Formula, Symmetry, Theory, Remark, Enthalpy of formation [eV atom⁻¹]
Lu2OSeF2, R-3m, MS1, doubtful: it includes the strain energy of another functional's geometry, -3.30
Ta2NbSiC4, P3m1, RPA@r2SCAN, -, 0.03
PdPt2As2, R-3m, PBEsol, -, -0.33
AgCu4In intermetallic, F-43m, SevenNet-0 (machine-learned potential), -, 0.00
LuSc3In4 intermetallic, I4/mmm, r²SCAN, -, -0.53
scandium indium bismuth sulfide (Sc6InBi2S3), C2/m, vdW-DF3-opt2, -, -1.32
Ta4Ni3 intermetallic, P6/mmm, SevenNet-l3i5 (machine-learned potential), -, -0.23
La3YSb2Se2, Pm, PBEsol, -, -1.61
Ti2GaN MAX phase, -, r2SCAN+SOC, -, -1.33
AuCu2Sn intermetallic, I-4m2, LDA, -, 0.00
Gd2YAg2Al intermetallic, I4mm, SevenNet-0 (machine-learned potential), -, -0.36
Zn2SeS, Cm, r2SCAN+D3(BJ), -, -0.92
zirconium tantalum oxide (ZrTa3O6), R-3, r²SCAN, -, -2.87
ZrNiGeSi, Pmn21, HSE06, -, -0.58
sodium silver aluminum fluoride (NaAg2AlF6), Fm-3m, PBEsol+D3(BJ), doubtful: it includes the strain energy of another functional's geometry, -2.25
rubidium iron oxide (RbFeO3), R-3m, r²SCAN, -, -1.26
Au3Ag2In intermetallic, P-6m2, PET-OMat-S (machine-learned potential), -, 0.01
K2OsO2Br4, I4/mmm, r2SCAN+D3(BJ)-ATM, -, -1.38
indium gallium aluminum sulfide (In2GaAlS4), I-4, PBEsol, -, -0.61
strontium mercury magnesium phosphide (Sr3Hg2Mg2P4), P-3m1, LDA, -, -0.80
LaNi3Zn2, P6/mmm, r²SCAN, -, -0.33
ZrNbCu2Si4, P4mm, PET-OMAD-S (machine-learned potential), -, -0.56
LiLaNI, R3m, r²SCAN, -, -1.47
potassium zinc fluoride (K3ZnF6), P-1, r2SCAN+D3(BJ), -, -2.62